Simulation summary

Q: What does HISS give for a near-interface C dangling bond (three C–Si back bonds) in SiO₂/4H-SiC(112̄0) after F addition (0.9 Å into the 4H-SiC from interface 2) (remark: one site in one model; shallow levels aren't counted; a lower structure may be missing; the passivant doesn't stay bonded at the defect; the defect moves or rebonds away from this site; its rebonding leaves an atom further out short of a bond; its depth differs with its charge)?
A: The equilibrium defect charge at E_F − E_V = 0, referenced to the 4H-SiC valence band is 0.00 e and the stable charge state for E_F at the 4H-SiC conduction band minimum is -2 e.